Computed values

crystal	symmetry	functional	result	experimental value
orthorhombic La₂O₃ (lanthanum sesquioxide)	Pbcn	LDA (VWN)	calculated minimum direct band gap 3.893 eV	La2O3 (C-form, Ia-3): optical gap = 5.6 eV (film, onset of strong absorption, UV absorption edge)
BaSrRu2O6	P4/mmm	SevenNet-0 (machine-learned potential)	minimum optical phonon frequency ω_min at the Γ point (imaginary modes negative) 61.45 1/cm	-